DFT results

Ba2ThHfO6 [I4/m, No. 87] was studied in HSE06, where its calculated bandgap equals 5.67 eV.

C15H18O7 [P21, No. 4] was studied in HSE06, where its calculated bandgap equals 5.03 eV.

Within HSE06, MgV4O10 [Amm2, No. 38] is found to have a calculated bandgap of 1.91 eV.

Within r2SCAN, Sc4TaRh5 [P4/mmm, No. 123] is found to have a calculated bandgap of 0.00 eV.